Simulation summary

With r2SCAN+U+rVV10, we obtain for Mn3C6N8S3 (P-6) a ΔE_f of -0.03 eV/atom.